Calculated properties

rev-vdW-DF2 gives subsurface interstitial O under the Si/Ti-terminated C54-TiSi2(131) surface (axes a < b < c, the most weakly bound atom of an adsorbed layer of 9.5 O atoms/nm² (7 per cell), with the others left on the surface, most stable site 2.15 to 4.3 Å deep) (remark: this method missed its lab check on pure metals) an energy relative to O on the surface of 2.06 eV.

r2SCAN+rVV10 on rescaled rev-vdW-DF2 geometries gives subsurface interstitial O under the Al-terminated γ-TiAl(110) surface (indices of the four-atom cell, the most weakly bound atom of an adsorbed layer of 10.2 O atoms/nm² (7 per cell), with the others left on the surface, most stable site 2.15 to 5 Å deep) (remark: the same calculation in rev-vdW-DF2 missed its lab check on pure metals; the slab may have a lower magnetic state) an energy relative to O on the surface of 0.69 eV.

rev-vdW-DF2 gives subsurface oxygen occupying an interstitial position in Sc-terminated ScSi(010) (axes c < a < b, the most weakly bound atom of an adsorbed layer of 5.2 O atoms/nm² (3 per cell), with the others left on the surface, most stable site 2.15 to 4.3 Å deep) (remark: this method missed its lab check on pure metals; metastable, as a structure with a displaced host atom lies lower) an energy relative to O on the surface of 0.40 eV.